Simulation summary

the (010) BaMg₅Pt₂ surface in Immm (4.1 Å thick layer) was studied in r2SCAN+SOC, where its surface energy equals 0.8 J/m².
the (001) NbPtSi surface in Pnma (14.7 Å thick layer) was studied in HSE06 (remark: doubtful: it includes the strain energy of another functional's geometry), where its surface energy equals 2.5 J/m².
the (100) Nb₂Pd surface in I4/mcm (9.5 Å thick layer) was studied in LDA (remark: doubtful: it includes the strain energy of another functional's geometry), where its surface energy equals 2.2 J/m².
the (0001) D019 WIr₃ surface (8.8 Å thick layer) was studied in PET-OMAD-S (machine-learned potential), where its surface energy equals 2.7 J/m².
the (110) MnGaB surface in Cmmm (11.1 Å thick layer) was studied in optB88-vdW (remark: doubtful: it includes the strain energy of another functional's geometry), where its surface energy equals 2.2 J/m².
the (100) Nb₈Au surface in I4/mmm (4.8 Å thick layer) was studied in SOGGA (remark: doubtful: it includes the strain energy of another functional's geometry), where its surface energy equals 3.0 J/m².
Within LDA, the (100) surface of HfGeO4 in P-421m (4.6 Å film) (remark: doubtful: it includes the strain energy of another functional's geometry) is found to have a surface energy of 1.4 J/m².
Within r2SCAN, the (110) PtNi₂CuAl₄ surface in P4mm (10.3 Å thick layer) is found to have a surface energy of 1.4 J/m².
Within PBEsol, the (100) surface of BaPt2GeBi in P21/m (4.8 Å film) is found to have a surface energy of 0.7 J/m².
the (101) CaScAu₄ surface in P4/mmm (13.3 Å thick layer) was studied in r2SCAN, where its surface energy equals 1.2 J/m².
The (101) surface of Hf3Fe2In in P4/mmm (11.7 Å film) was studied in optB86b-vdW (remark: doubtful: it includes the strain energy of another functional's geometry), where its surface energy equals 2.2 J/m².
Within HSE06, the (112̄0) Y₄CuZn₂Ga surface in R3̄m (12.4 Å thick layer) (remark: doubtful: it includes the strain energy of another functional's geometry) is found to have a surface energy of 1.1 J/m².